{"compound": "anatase TiO2", "space_group": "I41/amd", "system": "vacancy of Ti, charge -3, spin 1/2, about C2v symmetry, nucleus: O with 2 Ti at 1.98 Å, with the most spin", "method": "PBEsol on HSE06 geometries", "remark": "this charge is never the stable one", "isotropic ¹⁷O hyperfine coupling a [MHz]": -24.9, "axial ¹⁷O hyperfine coupling b (A∥ = a + 2b) [MHz]": -102, "quadrupole coupling eQVzz/h of ¹⁷O [MHz]": -11.4, "net spin on the atom (in its Voronoi cell) [electrons]": 0.715}
{"compound": "gaseous Ga(iPr)3", "system": "name: triisopropylgallium", "method": "ωB97M-V//ωB97X-D3(BJ)", "remark": "not checked against measurements", "adiabatic ionization energy [eV]": 7.46, "adiabatic electron affinity [eV]": 0.11, "anion vertical detachment energy [eV]": 0.81}
{"compound": "La-Ta co-doped m-Hf0.5Zr0.5O2 (P21/c), 12.5 cat% La and 12.5 cat% Ta", "system": "stress-free, one quasi-random Hf12Zr12La4Ta4O64 cell", "method": "r²SCAN", "remark": "not checked against measurements", "shortest edge of the pseudocubic cell [Å]": 5.186, "middle edge of the pseudocubic cell [Å]": 5.276, "longest edge of the pseudocubic cell [Å]": 5.348}
{"compound": "interstitial H in a non-crystalline In-Ga-Zn mixed oxide (In:Ga:Zn = 2:2:1 by moles of metal)", "system": "charge +1, as a hydroxyl whose O is bonded to Zn at 2.02 Å, Ga at 2.03 Å, In at 2.30 Å, with the next O 2.12 Å from H", "method": "r²SCAN", "remark": "a learned potential made the glass; this method's wavenumbers just missed their lab check", "harmonic O-H stretch wavenumber [cm-1]": 3623, "O-H bond length [Å]": 0.971, "Bader charge of H [e]": 0.58}
{"compound": "B segregated to the Σ3 (111)[1-10] symmetric tilt GB in body-centred cubic Mo", "system": "interstitial, 1.45 solute atoms per nm²", "method": "PBEsol + Landauer transport", "remark": "the same calculation in r2SCAN missed its lab check on pure metals' clean boundaries", "specific resistance added to the clean boundary's [fΩ m²]": -0.004, "specific resistance [fΩ m²]": 0.766, "mean electron reflection probability [%]": 49.0, "Landauer conductance per area [×10¹⁵ S/m²]": 0.6395}
{"compound": "indium gallium zinc oxide (ZnInGaO4)", "space_group": "R3m", "system": "substitutional Ge on the In site (Ge_{In}), ordered model, charge +1, no free-carrier scattering, 1e20 defects/cm³, averaged over directions", "method": "HSE06 (partly with r2SCAN force constants) + T-matrix and Boltzmann transport", "remark": "the same calculation in r2SCAN missed its lab check on dopants that give free carriers; the real, disordered material conducts heat much less well", "lattice thermal conductivity at 300 K (with only the defect's mass change) [W/(m K)]": 24.8}
{"compound": "Ru(0001) slab with an ordered (2×2) overlayer of O adatoms in threefold hcp positions (¼ monolayer)", "system": "C atom (bonded to 3 H and N; one of 6 alike) of intact adsorbed SiH(NMe2)3, coverage 0.99 per nm²", "method": "r2SCAN ΔSCF on r2SCAN+rVV10 geometries", "remark": "not checked against measurements; at best metastable, as a reacted form is lower; the hole is probably overscreened in this small cell", "core-level C 1s binding-energy shift (relative to C bonded to 3 H and N in gaseous SiH(NMe2)3, after adding the adsorbate-free surface's work function) [eV]": 0.27, "final-state (screening) part of the C 1s shift (relative to C bonded to 3 H and N in gaseous SiH(NMe2)3, after adding the adsorbate-free surface's work function) [eV]": -1.54}
{"compound": "sapphire (alumina)", "system": "substitutional Br on the O site (Br_{O}), with the pure elements as reservoirs", "method": "rev-vdW-DF2 with HSE06 band edges", "remark": "not checked against measurements", "formation energy with Fermi level in mid gap [eV]": 9.19, "most stable charge with Fermi level in mid gap [e]": 1}